DFT results

With r2SCAN ΔSCF on HSE06 geometries, we obtain for an added F atom (bonded to 1 Hf at 1.92 Å; 0.7 Å into the amorphous SiO2 from the interface) at an O vacancy with added 2 F (charge 0; at the interface) in a stack of o-Hf0.5Zr0.5O2(100) on a-SiO2 (remark: atoms' shifts narrowly missed their lab check; one small model of the interface; the alloy is an ordered stand-in) a core-level F 1s binding energy (from the valence band maximum of orthorhombic Hf0.5Zr0.5O2, calibrated to one measured line) of 681.30 eV.
With r2SCAN molecular dynamics, we obtain for one impact of a neutral 50 eV Ar atom on pristine tungsten (110) surface (incident along the normal, on a line that passes 1.57 Å from W at the top and 1.69 Å from W at the top, slab at 0 K, depths below the host's highest atom, negative above it) (remark: one trajectory, not a mean) a kinetic energy of the impinging particle at a simulation time of 0.8 fs of 50.01 eV, a kinetic energy of the impinging particle at a simulation time of 5 fs of 49.93 eV, a kinetic energy of the impinging particle at a simulation time of 9.2 fs of 49.49 eV, a kinetic energy of the impinging particle at a simulation time of 13.4 fs of 48.14 eV, a kinetic energy of the impinging particle at a simulation time of 17.7 fs of 44.27 eV and a kinetic energy of the impinging particle at a simulation time of 22.4 fs of 32.38 eV.
With LDA, we obtain for a stack of two WSSe monolayers with opposing dipoles (S-W-Se/Se-W-S) in the AbA BcB arrangement (under a vertical pressure of 8 GPa, sites lettered from the bottom, anions in capitals) (remark: not checked against measurements) an interlayer gap Δz between the interfacial atomic planes of 2.647 Å, an electrostatic potential offset between vacuum plateaus (top minus bottom) of -123.1 mV, an ω_shear (rigid layers) of 32.9 cm⁻¹, an ω_LBM (rigid layers) of 55.3 cm⁻¹, an energy difference between the two topmost valence bands at K of 182 meV and an average electrostatic potential at the top-layer atoms relative to the bottom-layer atoms of -116.6 mV.
With r2SCAN+rVV10 with HSE06 band edges, we obtain for substitutional Ti on the Mg site in ordered Mg0.5Zn0.5Se (P-4m2) (an ordered alloy, with the pure elements as reservoirs) (remark: not checked against measurements) a formation energy (E_F = E_g/2) of 0.88 eV and a favored charge state for the Fermi level at the gap center of 1 e.
Calculations on the reaction Ag(TMEDA)* + Cl* → Ag vacancy + AgCl(TMEDA)(g) (TMEDA = tetramethylethylenediamine) at a top Ag atom (originally bonded to 4 Cl) on (100) facet of AgCl (1.81 nm² cell) with rev-vdW-DF2//r2SCAN+rVV10 (remark: not checked against measurements; the whole slab distorted, so it may not be the real surface) yield an etch product desorption energy of 1.99 eV.
With r2SCAN+rVV10, we obtain for a neutral Sb atom on P's site in InP(110) surface without adsorbates (1.47 nm² cell) a Bader atomic charge of Sb in layer 1 of -0.39 e, a Bader charge of Sb in the second atomic layer of -0.57 e, a net Bader charge on the Sb atom in the third atomic layer of -0.61 e, a q(Sb), Bader, 4th atomic layer of -0.58 e and a Bader charge of the Sb atom in the sixth atomic layer of -0.59 e.
With HSE06 ΔSCF on r2SCAN geometries, we obtain for an In atom (with a share of the trapped electrons; neighbours O at 2.11, 2.21 and 2.22 Å; nearest metal Zn at 2.61 Å; 2.76 Å from the defect) at interstitial H (charge -1; as a hydroxyl; nearest metals In at 2.5 Å, In at 2.6 Å, In at 2.8 Å, In at 2.9 Å and In at 3.3 Å) in a-InZnO (In:Zn = 1:2) (remark: not checked against measurements; a learned potential made the glass; metals trap two of the electrons, and in HSE06 such forms are almost never as stable as charge +1; includes a lasting rearrangement of the glass; without the cell's charged background, about 0.2 eV higher per unit of positive charge) an In 3d XPS binding energy shift vs. the mean over In atoms in the defect-free film of -0.06 eV.
Calculations on Ga on Al's site next to Ge on Al's site in wurtzite AlN (P63mc) (charge +1, atom: Ge with 4 N at 1.87 to 1.88 Å, part of the defect) with r2SCAN ΔSCF (remark: such values missed their lab check) yield a Ge 2p core-level binding energy shift relative to substitutional Ge on the Al site in charge state +1 of -0.03 eV, an initial-state term of ΔE_B(Ge 2p) (reference: Ge on the Al site, defect charge +1) of -0.02 eV and a final-state component of the Ge 2p CLS (vs. Ge_Al with q = +1) of -0.01 eV.
With harmonic transition-state theory on rev-vdW-DF2, we obtain for RuH2(PF3)4* → RuH(PF3)4* + H* on the Al-terminated RuAl(100) surface with 2.5 CH3/nm² preadsorbed (1.61 nm² cell) (remark: this method missed its lab check on clean surfaces' barriers; any barrier to entering the layer is left out; only an estimate, as no saddle converged; may be too fast, as any rise to the separated fragments isn't counted) a base-10 logarithm of the reaction probability per incident gas molecule at 300 °C, if not blocked by the layer of 0.0.
With PBE0-D3(BJ)//ωB97X-D3(BJ), we obtain for the gas-phase dissociative ionization of GaH2[N(SiMe3)2] by electron impact into GaH2⁺, neutral N(SiMe3)2 and 2 electrons (hmds: bis(trimethylsilyl)amido) (remark: not checked against measurements) an E_th (thermochemical, 0 K) of 11.01 eV.
With r2SCAN+rVV10, we obtain for P42/nmc tetragonal ZrO2:C (3.12% of anion sites) with charge-compensating V_O (3.12% of O sites) (stress-free, Zr32C2O60 cell) (remark: this method missed its lab check) an average low-frequency dielectric constant at constant strain of 40.9, a minimum principal static dielectric constant (clamped, constant strain) of 21.1, a middle eigenvalue of the static dielectric tensor at fixed strain of 48.3 and a maximum principal static dielectric constant, strain-clamped of 53.4.
With TASK on r2SCAN geometries, we obtain for substitutionally Se-doped InAlP2 (P-4m2, 6.25% of P sites, 1.4×10²¹ cm⁻³) (ordered alloy, periodic array of neutral dopants, at the undoped r2SCAN lattice, no spin-orbit coupling) (remark: not checked against measurements) a ratio of free-electron concentration to dopant concentration of 1.
Calculations on an O atom (in C5H7O2; bonded to C, and to Ga of the surface; accepting an H bond from O) of reacted acetylacetone (enol) (split into C5H7O2 (on Ga) and H (on O)) on (010) β-Ga2O3 hydroxylated to 5.8 bridging and 5.8 terminal OH/nm² (coverage 0.73 per nm²) with r2SCAN ΔSCF on r2SCAN+rVV10 geometries (remark: not checked against measurements; other products may be lower) yield an O 1s binding energy shift relative to O bonded to C in gas-phase acetylacetone of -0.61 eV, an initial-state part of the O 1s shift (relative to O bonded to C in gaseous Hacac) of 0.66 eV and a final-state effect on the O 1s binding-energy shift with respect to O bonded to C in gaseous acetylacetone of -1.27 eV.
Calculations on the reaction Ti-O + CH3OH → Ti-OCH3 + H-O of one molecule with one Ti-O bond in amorphous TiO2 network (at one 1.95 Å bond picked as typical, with the attacked Ti bonded to 6 O, and the leaving O to 3 Ti at angles of 107° and 135° to the bond) with transition-state theory on r2SCAN+rVV10 (remark: not checked against measurements; a learned potential made the glass; other bonds change too; may be several orders of magnitude too high; the search is unsure in glasses with a metal; includes the molecule's move from another atom, where it may react more easily; rough, as the saddle's unstable mode wasn't resolved; the attacked bond doesn't fully break; a higher saddle may lie on the way; no tunnelling or back reaction) yield a log10(k/s⁻¹) at 25 °C, with the molecule already next to the bond of -2.6.
Calculations on Os migration by the vacancy mechanism in ZrB2 (P6/mmm) (on Zr's site, paired with a vacancy of Zr) with RPBE on r2SCAN geometries (remark: not checked against measurements; activation energies built on it missed their lab check) yield a barrier to migration parallel to the (001) plane of 5.07 eV, an upper bound on the migration barrier for three-dimensional diffusion of 7.26 eV and a maximum saddle-point energy of the dopant-moving jumps, with the lowest dopant–vacancy pair as zero of 4.30 eV.
Calculations on a Si atom (bonded to 3 O at 1.65 to 1.72 Å; 1.5 Å from the defect's centre; 5.5 Å into the amorphous SiO2 from the interface) at an O vacancy (charge 0; 4.6 Å into the amorphous SiO2 from the interface) in a stack of SiO2 layer on the 4H-SiC(1-100) surface with PBEsol ΔSCF on HSE06 geometries (remark: atoms' shifts narrowly missed their lab check; one small model of the interface; the frozen core made Si's shifts 12% too large in test molecules; includes this model's interface dipole) yield a Si 2p XPS chemical shift from the mean binding energy in the defect-free 4H-SiC interior of 2.14 eV, an initial-state component of the Si 2p binding-energy shift, referenced to the average peak position inside pristine 4H-SiC of 1.52 eV and a total minus initial-state Si 2p core-level shift, both referenced to the mean line inside defect-free 4H-SiC of 0.62 eV.
With r2SCAN+rVV10, we obtain for the ligand transfer F* + SiCl3(CH3) → Cl* + SiFCl2(CH3), which hands Cl to a top Mg atom (originally bonded to 5 F) on (110) facet of MgF2 (1.58 nm² cell) (remark: the ligand ends on another atom) a zero-point vibrational energy correction to the overall reaction energy, separated reactants to separated products of 0.00 eV.
Calculations on a surface O atom (bonded to H and 3 La; 0.2 Å below the adsorbate-free surface's top heavy atom) beside reacted SiHCl3 (split into Cl2HSi (on O) and Cl (on La)) on La2O3(0001) (hexagonal, hydroxylated, 10.0 OH/nm²) (coverage 0.83 per nm²) with PBEsol ΔSCF on r2SCAN+rVV10 geometries (remark: its lab check passed, but had no case like this; one of several forms of this termination; the surface is metastable, as it has a lower form; the substrate's O line converged slowly; other products may be lower; a little less sure, as it converged slowly) yield an O 1s chemical shift referenced to the substrate's own O 1s line of 1.77 eV.
With r2SCAN on r2SCAN+rVV10 geometries, we obtain for one Kr atom in amorphous Al3O3N network (at one cell's lowest site, centred 1.56 Å from the nearest atom of the undisturbed glass, closest contact Kr to O 2.78 Å) (remark: not checked against measurements; a learned potential made the glass; bonds of the glass change) an incorporation energy relative to the isolated gas species (negative if bound) of 2.60 eV.
Calculations on a defect pair of the N interstitial and an Al monovacancy in AlCu (C2/m) (vacancy on the 4i Al site whose nearest neighbor is Cu at 2.43 Å, cell with β = 125°) with RPBE (remark: not checked against measurements; a lower pair with a displaced host atom isn't counted; probably only metastable against splitting into two defects) yield a ΔE_f relative to the most stable N site (Cu-rich limit set by E_f = 0 for a native defect) of 0.72 eV, a ΔE_f relative to the most stable N site (Al-rich limit set by E_f = 0 for a native defect) of 1.52 eV and a defect formation energy relative to the lowest-energy N site, with chemical potentials halfway between their extremes of 1.12 eV.
With r2SCAN with HSE06 band edges, we obtain for substitutional La on the Hf site in HfO2 (hafnia) (P42/nmc) (remark: less sure for a partly filled d or f shell; the host's gap may be too narrow; set by a bond between the host's own atoms, which hardly bind the guest; this method missed its lab check) a (+/-) defect level above the top of the valence band of 1.32 eV and a (+/-) defect level below the bottom of the conduction band of 5.05 eV.
With HSE06, we obtain for the As interstitial in ordered Ga0.25Al0.75P (P-43m) (an ordered alloy) (remark: a charge may not be stable; a lower state may be missing; the guest may have taken a host atom's site; this method missed its lab check) a (4+/+) defect level above the top of the valence band of 0.06 eV and a (4+/+) defect level below the bottom of the conduction band of 2.25 eV.
With r2SCAN+rVV10, we obtain for Nb/Cu(111) (single adatom, B step, triangular microfacet) (remark: this method missed its lab check on metal adatoms; functionals disagree on its spin; one such structure, met by chance) an adsorption energy referenced to the free atom, for the incorporated or reconstructed state of -4.907 eV.
With r2SCAN ΔSCF on HSE06 geometries, we obtain for an O atom (bonded to 2 Si at 1.64 Å with an angle of 154°; 3.8 Å from the defect's centre; 0.3 Å into the Si from the interface) at a Si dangling bond (backed by three Si, a model of the Pb1 centre) with added S (charge -1; at the interface) in a stack of SiO2-on-silicon system with (001) substrate orientation (remark: atoms' shifts narrowly missed their lab check; one small model of the interface) an O 1s core-level shift relative to the same atom in the defect-free structure of -0.51 eV.